At the RPBE ΔSCF on r²SCAN+rVV10 geometries level, a surface Ta atom (bonded to 10 Ta, and to O and C of the adsorbate; 0.1 Å above the adsorbate-free surface's top heavy atom) beside intact adsorbed acetylacetone (enol) on clean Ta(110) surface (coverage = 0.81/nm2) (remark: its lab check passed, but had no case like this) shows a Ta 4f7/2 binding energy (referenced to the Fermi level, calibrated to one measured line) of 22.19 eV and an E<sub>B</sub>(Ta 4f7/2) − E<sub>B</sub>(substrate Ta 4f7/2) of 0.63 eV.